Task: estimate the PBE+D3(BJ) result for HfTiS₂Se₂ (P2/m, No. 10).
Answer: frequency of the lowest Γ-point optical mode (negative values denote imaginary frequencies) 61.54 cm⁻¹